Crystal, Space group, Method, Remark, Enthalpy of formation [eV atom⁻¹]
La3CoAl3Sn2, P-62m, DFT-LDA, doubtful: it includes the strain energy of another functional's geometry, -0.57
Ca6HfS8, "Fm-3m, cubic", LAK, doubtful: it includes the strain energy of another functional's geometry, -2.35
Hf2TiPtS8, P2/m, r²SCAN+D3(BJ), -, -1.41
ZrPt2Se5Te, "Cm, monoclinic", optB88-vdW, doubtful: it includes the strain energy of another functional's geometry, -0.59
TiTaW2, Imm2, HSE, doubtful: it includes the strain energy of another functional's geometry, -0.04
ScInSe2, "R3m, rhombohedral", r²SCAN+SOC, doubtful: it includes the strain energy of another functional's geometry, -1.36
La4CuPdSn8, Cm, MACE-MPA-0 (machine-learned potential), -, -0.68
BaGa, "P63/mmc, hexagonal", HSE, doubtful: it includes the strain energy of another functional's geometry, -0.32
Rb2Al3, I4/mmm, HSE, -, 0.02
FrLi2P, "Pmmn, orthorhombic", HSE, -, -0.55
Ag3Pd2Sn, "C2, monoclinic", TM, -, -0.21
NaLiTe, "P4/nmm, tetragonal", rMS-RPBEl, doubtful: it includes the strain energy of another functional's geometry, -1.04